First-principles data

substitutional La on the Zr site in amorphous ZrB<sub>2</sub>, sample mean, one value per site
functional: RPBE on r2SCAN geometries
remark: not checked against measurements; a learned potential made the glass
substitutional defect formation energy (bulk La and bulk Zr reservoirs): 1.90 eV

the reactant complex of the gas-phase ligand exchange Nb(CH3)3Cl2 + Zn(C2H5)2 → Nb(C2H5)(CH3)3Cl + Zn(C2H5)Cl, singlet
functional: ωB97M-V//ωB97X-D3(BJ)
remark: not checked against measurements
enthalpy relative to the separated reactants at 298 K: -22.2 kJ/mol

single Al adatom at a B-type step on Al(111) with 50% Cu in the edge row, at every other site
functional: transition-state theory on RPBE with r2SCAN+rVV10's prefactor
remark: the same calculation in r2SCAN+rVV10 missed its lab check on barriers; the added element's arrangement is assumed
rate constant k(25 °C) per path for descent of the step by hopping: 5.9e+08 s⁻¹
rate constant k(100 °C) per path for descent of the step by hopping: 3.3e+09 s⁻¹
rate constant k(250 °C) per path for descent of the step by hopping: 2.4e+10 s⁻¹
rate constant k(400 °C) per path for descent of the step by hopping: 7.1e+10 s⁻¹

amorphous In-Ga-Zn oxide (In:Ga:Zn = 2:3:1), In atom (bonded to 6 O; 3.65 Å from the defect) at interstitial H (charge -1; as a hydroxyl; nearest metals Ga at 2.3 Å, Ga at 2.3 Å, Ga at 2.7 Å, In at 2.8 Å and In at 2.9 Å)
functional: r²SCAN
remark: such values missed their lab check, which had only other elements; a learned potential made the glass; metals trap two of the electrons, and in HSE06 such forms are almost never as stable as charge +1
¹¹⁵In quadrupole coupling C_Q (eQV_zz/h): 192 MHz
EFG asymmetry parameter η: 0.88